Simulation summary

We ran r2SCAN+rVV10 on phosphorus substituting for selenium in a free-standing 2H Janus WSSe single layer (remark: not checked against measurements) and found that its formation energy when neutral (from black P and solid Se) is 1.50 eV.

When CH3C(O)CC(CH3)O* → CH3CCC(CH3)O* + O* on the Al-terminated RuAl(100) surface is calculated with rev-vdW-DF2, the C-O distance in the transition state (breaking bond) is 1.98 Å, the magnitude of the transition state's imaginary frequency (rigid slab) is 199 cm-1, the net Bader charge on the adsorbate in the transition state is -3.10 e and the zero-point correction to the forward barrier is -0.09 eV.

We ran r2SCAN+rVV10 on H2 adsorbed on bare cubic TaN(100), distorted (coverage 0.65 per nm², intact) (remark: the thin slab distorts; the surface is metastable, as it has a lower form) and found that its shortest bond from adsorbate H to surface Ta is 2.24 Å and its largest change in H-H bond length on adsorption is 0.022 Å.

We ran RPBE//rev-vdW-DF2 on the Al(acac)(CH3)2/Mo(111) adsorption complex (acac: acetylacetonate) (remark: the same calculation in rev-vdW-DF2 missed its lab check on binding energies) and found that its harmonic free energy of adsorption at 10 Pa (200 °C) is 0.60 eV, its harmonic free energy of adsorption at 10 Pa (300 °C) is 0.92 eV and its harmonic free energy of adsorption at 10 Pa (400 °C) is 1.25 eV.